{"compound": "YCo2Ga2(1 0 0) surface", "space_group": "No. 139", "system": "8.0-Å-thick slab", "method": "HSE", "work function φ [eV]": 4.08}
{"compound": "TaIr", "space_group": "Pmma", "system": "(100) surface, 6.9 Å film", "method": "r²SCAN", "work function φ [eV]": 4.67}
{"compound": "ScIrO4(0 0 1) surface", "space_group": "No. 14", "system": "10.5-Å-thick slab", "method": "r2SCAN+rVV10", "work function φ [eV]": 5.68}
{"compound": "Zr3W3N4(1 0 0) surface", "space_group": "No. 5", "system": "15.7-Å-thick slab", "method": "HSE12s", "work function φ [eV]": 3.21}
{"compound": "BaAg3Sb2(1 1 0) surface", "space_group": "No. 12", "system": "13.2-Å-thick slab", "method": "r²SCAN", "work function φ [eV]": 3.45}
{"compound": "MnRh6Al5", "space_group": "Cmmm", "system": "(010) surface, 12.6 Å film", "method": "r²SCAN", "work function φ [eV]": 4.88}
{"compound": "Mg3Ge2(1 0 0) surface", "space_group": "No. 96", "system": "8.0-Å-thick slab", "method": "DFT-LDA", "work function φ [eV]": 3.98}
{"compound": "Pd7In(1 0 0) surface", "space_group": "No. 139", "system": "9.8-Å-thick slab", "method": "vdW-DF-cx", "work function φ [eV]": 4.94}
{"compound": "MgRuGa(1 0 0) surface", "space_group": "No. 38", "system": "14.7-Å-thick slab", "method": "HISS", "work function φ [eV]": 4.18}
{"compound": "CaMgGa2Al", "system": "(100) film, ca. 11 Å thick", "method": "GGA-PBEsol", "work function φ [eV]": 3.94}
{"compound": "Pd5AgZn4", "space_group": "P4/mmm", "system": "(101) surface, 11.4 Å film", "method": "GGA-PBEsol", "work function φ [eV]": 4.29}
{"compound": "BaYPt2P2", "space_group": "P-3m1", "system": "(11-20) surface, 4.1 Å film", "method": "r2SCAN+D3(BJ)-ATM+SOC", "work function φ [eV]": 3.36}